Computed values

The reaction Ge-H* + Hf(NMe2)4 → Ge-NMe2* + HfH(NMe2)3 (Hf(NMe2)4 = tetrakis(dimethylamido)hafnium) on H-passivated Ge(100)-2×1 with each dimer atom bonded to one H (cell footprint 1.28 nm²) was studied in r2SCAN+rVV10, where its newly formed Ge-N bond length in the product equals 1.86 Å.